DFT results

TaCoRbS<sub>3</sub> (No. 11) by r2SCAN → magnetisation 0.11 T, spin polarisation at Fermi level -26 %
Ba2Sr3Sb4 (P21/c) by r²SCAN+rVV10 → mean Bader charge (Ba) 1.27 e, mean Bader charge (Sr) 1.37 e, mean Bader charge (Sb) -1.66 e
InTa<sub>4</sub>C<sub>3</sub> (No. 194) by r2SCAN → colour CIELAB (L*) 81, colour CIELAB (a*) -4, colour CIELAB (b*) 1, colour CIELAB (C*) 4
ordered Cs<sub>0.5</sub>K<sub>0.5</sub>Au (No. 38) by r²SCAN+SOC → valence spin splitting 160 meV, conduction spin splitting 48 meV
Np<sub>2</sub>AcK<sub>3</sub>Se<sub>6</sub> (No. 12) by r²SCAN+rVV10 → electrons per atom (filled shells, Np 5f) 4.2, band centre from the valence band top (filled shells, Np 5f) -0.61 eV, electrons per atom (filled shells, Se 4p) 4.8, band centre from the valence band top (filled shells, Se 4p) -2.67 eV
BiCoO<sub>5</sub>P (No. 14) by r²SCAN+U → elastic constant (C44) 50.8 GPa, elastic constant (C55) 55.3 GPa, elastic constant (C66) 33.0 GPa, elastic constant (C15) 0.5 GPa, elastic constant (C25) -6.9 GPa, elastic constant (C35) -13.4 GPa
AlMoV (No. 63) by r2SCAN → states at the Fermi level per eV per atom of its element (V 3d) 0.68, states at the Fermi level per eV per atom of its element (Mo 4d) 0.38, states at the Fermi level per eV per atom of its element (Al 3p) 0.13
SrLaB<sub>2</sub>O<sub>6</sub> (No. 15) by r2SCAN → volume 13.8 Å³ per atom